According to rev-vdW-DF2, AlHCl2* → AlCl2* + H* on D0₂₃-ZrAl3(110), Al-terminated (remark: this method puts whole depositions too far uphill) has a ΔE of reaction with adsorbates at infinite separation of 0.14 eV.
According to DD-PBE0 on HSE06 geometries, the La–Y complex (La_Zr–Y_Hf) in ordered Hf0.5Zr0.5O2 (Pc, No. 7) (polar orthorhombic phase, Hf and Zr in alternate (001) planes, charge -1, spin 1/2, about C1 symmetry, nucleus: La with 8 O at 2.27 to 2.84 Å, part of the defect, 2.33 Å from the atom with the most spin) (remark: this charge is never the stable one; the isotropic part lacks core polarization) has an isotropic hyperfine constant a_iso of ¹³⁹La of 100 MHz and a b(¹³⁹La) (A∥ = a_iso + 2b) of 49.6 MHz.
According to RPBE//rev-vdW-DF2, the surface reaction CHCCHCHCO_ads → CHCCHCHC_ads + O_ads on single-crystal Ir(100) (remark: not checked against measurements) has a ΔE of reaction with adsorbates at infinite separation of 0.33 eV.
At the HSE06 ΔSCF on r2SCAN+rVV10 geometries level, a C atom (bonded to 2 H, C and Al; one of 3 alike) of intact adsorbed AlEt3 on bare Ge(100), with buckled dimers (p(2×2)) (coverage 0.78 per nm²) (remark: its lab check passed, but had no case like this; at best metastable, as a reacted form is lower) shows an EB(C 1s) (adsorbate-free surface E_vac = 0, calibrated to one experimental line) of 287.66 eV.